1. InGaSb2 [C222]: MS-PBEl mean density of states in a window of roughly ±0.4 eV centred on EF 0.424 states/eV per atom
2. TaTi₃C₄ [Pm-3m], neutral C monovacancy (next to 6 Ti), calculated in a cell of 32 atoms: r²SCAN mean density of states in a window of roughly ±0.4 eV centred on EF 0.261 states/eV per atom
3. TaCo2 [Fd-3m], Mo substituting for Ta, 1 in 8: HSE (remark: doubtful: the cells may be in different spin or electronic states, so their differences needn't come from the stated change) mean density of states in a window of roughly ±0.4 eV centred on EF 0.512 states/eV per atom, spin polarization near the Fermi level 21.38 %, cell spin magnetic moment 33.33 μ_B, largest atomic spin magnetic moment 2.154 μ_B
4. La₂PTe [R-3m], substitutional S impurity at the Te site, sublattice concentration 1/7: LDA mean density of states in a window of roughly ±0.4 eV centred on EF 0.382 states/eV per atom
5. TaCo₅ [Cmmm], substitutional Zr impurity at the Ta site, sublattice concentration 1/6: r2SCAN+rVV10 mean density of states in a window of roughly ±0.4 eV centred on EF 0.706 states/eV per atom, spin polarization near the Fermi level -55.77 %, cell spin magnetic moment 38.99 μ_B, largest atomic spin magnetic moment 1.765 μ_B
6. Ni9InSb2 [P4/mmm], Ga substituting for In, 1 in 4: GGA-PBEsol mean density of states in a window of roughly ±0.4 eV centred on EF 0.660 states/eV per atom
7. Zr₃Ru₄Ga [P4/mmm], neutral Ga monovacancy, calculated in a cell of 32 atoms: MS1 mean density of states in a window of roughly ±0.4 eV centred on EF 0.415 states/eV per atom
8. PtTe₅ [Cmmm], substitutional Au impurity at the Pt site, sublattice concentration 1/6: optPBE-vdW mean density of states in a window of roughly ±0.4 eV centred on EF 0.326 states/eV per atom
9. Sn₂GeSi [P6₃mc]: GGA-PBEsol mean density of states in a window of roughly ±0.4 eV centred on EF 0.242 states/eV per atom
10. MnCo₂Al [P4/mmm]: r²SCAN mean density of states in a window of roughly ±0.4 eV centred on EF 0.642 states/eV per atom, spin polarization near the Fermi level 24.47 %, largest atomic spin magnetic moment 3.033 μ_B
11. Ti₄TaV₃C₄ [R3m], neutral C monovacancy (next to 3 Ti and 3 V), calculated in a cell of 24 atoms: r²SCAN (remark: doubtful: the average over energy may be far from the value at the Fermi level itself, and can even change the other way) mean density of states in a window of roughly ±0.4 eV centred on EF 0.802 states/eV per atom
12. Ge2Si5C5 [P3m1], Sn substituting for Si (site 3 of 5), 1 in 20: r2SCAN+rVV10 mean density of states in a window of roughly ±0.4 eV centred on EF 0.110 states/eV per atom
13. Zr5NbFe3Zn3 [Cmm2]: r²SCAN mean density of states in a window of roughly ±0.4 eV centred on EF 0.692 states/eV per atom, spin polarization near the Fermi level 9.64 %, largest atomic spin magnetic moment 1.840 μ_B
14. YZnIn₂ [P4/mmm], neutral Zn on the In site, calculated in a cell of 32 atoms: HSE12 mean density of states in a window of roughly ±0.4 eV centred on EF 0.298 states/eV per atom
15. barium silicide [P6/mmm], substitutional Li impurity at the Si site, sublattice concentration 1/24: r²SCAN mean density of states in a window of roughly ±0.4 eV centred on EF 0.441 states/eV per atom
16. Sc₃Rh₄Zn [R-3m], substitutional Lu impurity at the Sc site (14-fold site), sublattice concentration 1/12: GGA-PBEsol (remark: doubtful: the k-mesh, or the interpolation on it, may be too coarse) mean density of states in a window of roughly ±0.4 eV centred on EF 0.319 states/eV per atom
17. Cu6ZnGa [P-6m2], neutral H interstitial, 24-atom cell: GGA-PBEsol mean density of states in a window of roughly ±0.4 eV centred on EF 0.284 states/eV per atom
18. BaPtGa₃ [C2/c]: r2SCAN+SOC mean density of states in a window of roughly ±0.4 eV centred on EF 0.413 states/eV per atom
19. Ba₂GaSn₆ [Fm-3m], substitutional Ge impurity at the Ga site, sublattice concentration 1/4: GGA-PBEsol mean density of states in a window of roughly ±0.4 eV centred on EF 0.521 states/eV per atom
20. Hf₃Nb₃TiC₇ [Cm], neutral Nb on the Hf site (site 3 of 3), calculated in a cell of 42 atoms: GGA-PBEsol mean density of states in a window of roughly ±0.4 eV centred on EF 0.276 states/eV per atom
21. Hf₂TiSe₃Te₃ [P3m1], neutral Te monovacancy (site 1 of 3), calculated in a cell of 36 atoms: MS-PBEl mean density of states in a window of roughly ±0.4 eV centred on EF 0.340 states/eV per atom
22. YbNi₂P₂ [Fmmm]: HSE mean density of states in a window of roughly ±0.4 eV centred on EF 0.339 states/eV per atom
23. ZrMnGa₅ [P4/mmm], neutral Zr on the Ga site (11-fold site), calculated in a cell of 28 atoms: BEEF-vdW mean density of states in a window of roughly ±0.4 eV centred on EF 0.487 states/eV per atom, spin polarization near the Fermi level -20.16 %, cell spin magnetic moment 6.651 μ_B, largest atomic spin magnetic moment 2.204 μ_B
24. Ni₂Cu₄Al₉ [P-3m1], substitutional Ag impurity at the Ni site, sublattice concentration 1/6: HSE mean density of states in a window of roughly ±0.4 eV centred on EF 0.190 states/eV per atom